DFT results

We ran r2SCAN meta-GGA on MoAu2 (Cmcm) and found that its density of states within about 0.2 eV of the Fermi level is 0.819 states/eV per atom.

When Ti<sub>2</sub>Mo<sub>2</sub>Ru (I4/mmm) (+2.4% uniaxial strain along [100]) is calculated with DFT-LDA, the density of states within about 0.2 eV of the Fermi level is 0.513 states/eV per atom.

When A15 Ta<sub>3</sub>Sn is calculated with SG4, the density of states within about 0.2 eV of the Fermi level is 1.135 states/eV per atom.

We ran GGA-PBEsol on Nb<sub>4</sub>Ni<sub>3</sub> (P6/mmm) and found that its density of states within about 0.2 eV of the Fermi level is 1.035 states/eV per atom, its shear modulus (Hill average) is 110.4 GPa, its Young's modulus (Hill average) is 282.5 GPa, its elastic constant C11 is 381.0 GPa, its elastic constant C12 is 132.8 GPa and its elastic constant C13 is 117.4 GPa.

When WNi<sub>3</sub> (P6<sub>3</sub>/mmc) is calculated with GGA-PBEsol, the density of states within about 0.2 eV of the Fermi level is 0.967 states/eV per atom.

When Au<sub>2</sub>GaSn<sub>2</sub> (Cmc2<sub>1</sub>) is calculated with HSEsol, the density of states within about 0.2 eV of the Fermi level is 0.216 states/eV per atom.

When Sc2N3 (P-3m1) is calculated with HSE06 hybrid DFT, the density of states within about 0.2 eV of the Fermi level is 0.417 states/eV per atom.

We ran HSE06 hybrid DFT on CuGePSe (R3m) (+1.5% biaxial strain in the (10-10) plane, other dimensions held) and found that its density of states within about 0.2 eV of the Fermi level is 0.037 states/eV per atom.

We ran GGA-PBEsol on AuAgO<sub>2</sub> (R-3m) and found that its density of states within about 0.2 eV of the Fermi level is 0.446 states/eV per atom and its mean Fermi velocity is 3.253 10⁵ m/s.

When Lu<sub>4</sub>AuCu<sub>2</sub>Ga (R-3m) is calculated with r2SCAN meta-GGA, the density of states within about 0.2 eV of the Fermi level is 0.551 states/eV per atom, the shear modulus (Hill average) is 40.53 GPa, the Young's modulus (Hill average) is 105.6 GPa, the elastic constant C11 is 148.5 GPa, the elastic constant C12 is 62.86 GPa and the elastic constant C13 is 56.55 GPa.

When Hf<sub>3</sub>CoNi<sub>2</sub>Si<sub>3</sub> (P3m1) is calculated with GGA-PBEsol, the density of states within about 0.2 eV of the Fermi level is 0.581 states/eV per atom.

We ran GGA-PBEsol on In<sub>2</sub>ZnTe<sub>2</sub> (P2<sub>1</sub>/m) and found that its density of states within about 0.2 eV of the Fermi level is 0.332 states/eV per atom.

We ran DFT-LDA on CaRu<sub>2</sub>BGe<sub>2</sub> (P4/mmm) and found that its density of states within about 0.2 eV of the Fermi level is 0.372 states/eV per atom.

When CoB (P63/mmc) is calculated with r2SCAN meta-GGA, the density of states within about 0.2 eV of the Fermi level is 0.184 states/eV per atom and the mean Fermi velocity is 5.468 10⁵ m/s.

We ran r2SCAN meta-GGA on AlY (Pm-3m) and found that its density of states within about 0.2 eV of the Fermi level is 0.332 states/eV per atom and its mean Fermi velocity is 6.033 10⁵ m/s.

When LaCuGa<sub>3</sub> (I4mm) (-1% uniaxial strain along [110]) is calculated with GGA-PBEsol, the density of states within about 0.2 eV of the Fermi level is 0.293 states/eV per atom and the energy relative to the unstrained cell is 0.888 meV/atom.